First-principles data

According to r2SCAN+D3(BJ)-ATM, tetragonal YAg2GaS4 [I-4] has an E_f of -1.05 eV atom⁻¹.

According to vdW-DF-cx, rhombohedral Cd2Zn3Se4Te [R3m] (remark: doubtful: it includes the strain energy of another functional's geometry) has an E_f of -0.51 eV atom⁻¹.

According to LDA, tetragonal ZnTi2Mo [P4/mmm] has an E_f of -0.23 eV atom⁻¹.

According to r²SCAN, BaSrBiInS5 [Cmc21] has an E_f of -1.49 eV atom⁻¹.

According to SCAN+rVV10, hexagonal Rh3Sn [P63/mmc] (remark: doubtful: it includes the strain energy of another functional's geometry) has an E_f of -0.25 eV atom⁻¹.

Measurements on Al2Si2O7 (metakaolinite) find a formation enthalpy of -792.7 kcal/mol, or -3.125 eV/atom (298 K). At the PBEsol level, monoclinic Al2Si2O7 [C2/m] shows an E_f of -2.92 eV atom⁻¹.

At the PET-OMAD-S (machine-learned potential) level, tetragonal BaAg2Se2 [I4/mmm] shows an E_f of -0.86 eV atom⁻¹.

According to LAK, orthorhombic TaCuAl [Imma] (remark: doubtful: it includes the strain energy of another functional's geometry) has an E_f of -0.32 eV atom⁻¹.